Zr3Ga in Pm-3n, No. 223, same cell size and shape as Ti3Ga by PBEsol → electron-phonon resistivity at 300 K 46.2 μΩ cm
Mo3Ru2Cu in P4/mmm, No. 123 by r2SCAN → electron-phonon resistivity at 300 K 20.3 μΩ cm
HfCuZn in Immm, No. 71 by PBEsol → electron-phonon resistivity at 300 K 27.3 μΩ cm
SrMgAl4 in P6/mmm, No. 191 by r2SCAN → electron-phonon resistivity at 300 K 16.1 μΩ cm
TiAu3 in I4/mmm, No. 139 by r2SCAN → electron-phonon resistivity at 300 K 38.7 μΩ cm
TiSi4TaC6 in P3m1, No. 156, ε_biax = +2.4% in the (10-10) plane, all other strains zero by PBEsol (remark: doubtful) → electron-phonon resistivity at 300 K 155.0 μΩ cm
Ge3C in R3m, -1.5% uniaxial strain along [11-20] by PBEsol → electron-phonon resistivity at 300 K 55.1 μΩ cm
HfZnCuAl in F-43m, No. 216 by r2SCAN → electron-phonon resistivity at 300 K 21.7 μΩ cm
CrB-type NbB by PBEsol → electron-phonon resistivity at 300 K 8.9 μΩ cm; vs expt.: resistivity 64.5 μΩ cm (rhombic)
V3Au in Cmmm, No. 65 by PBEsol → electron-phonon resistivity at 300 K 40.4 μΩ cm
CaRuZn in Imma, No. 74 by r2SCAN → electron-phonon resistivity at 300 K 35.4 μΩ cm
TaTiW in Imma, on the lattice of ZrTiW by r2SCAN → electron-phonon resistivity at 300 K 56.2 μΩ cm
MgPd4Zn2Ga in P4/mmm, No. 123 by r2SCAN → electron-phonon resistivity at 300 K 5.9 μΩ cm
NbPdSi in P-62m, No. 189 by PBEsol (remark: doubtful) → electron-phonon resistivity at 300 K 168.7 μΩ cm
WNbCu3Al3 in P4mm by PBEsol → electron-phonon resistivity at 300 K 52.6 μΩ cm
ZrTaAlC in P-3m1 by r2SCAN → electron-phonon resistivity at 300 K 29.1 μΩ cm
PtAu in P63/mmc, No. 194 by r2SCAN → electron-phonon resistivity at 300 K 5.7 μΩ cm; vs expt.: Au0.5Pt0.5 (alloy): resistivity 43.5 μΩ cm (quenched single-phase solid solution, approximate maximum near 50% Au)
Ta3Mo3Sb2 in R32, No. 155 by r2SCAN → electron-phonon resistivity at 300 K 29.4 μΩ cm
NiRh2Ga3 in P4/mmm, No. 123 by r2SCAN → electron-phonon resistivity at 300 K 24.4 μΩ cm
Hf2Zr3MoN6 in P-62m, No. 189 by r2SCAN → electron-phonon resistivity at 300 K 52.4 μΩ cm
ordered Sr0.5Ca0.5PdSi in P4mm, No. 99 by r2SCAN → electron-phonon resistivity at 300 K 42.0 μΩ cm
SrMgTiPt2 in I-4m2, No. 119 by PBEsol → electron-phonon resistivity at 300 K 54.7 μΩ cm
Au2Ni3Sn2 in R-3m by PBEsol → electron-phonon resistivity at 300 K 12.0 μΩ cm
La3Al4Ge2 in P-62m, No. 189 by r2SCAN (remark: doubtful) → electron-phonon resistivity at 300 K 55.2 μΩ cm